First-principles data

1. amorphous 91TiO2–9ZrO2 (mol%): r2SCAN (remark: a learned potential made the glass) static dielectric constant 31.1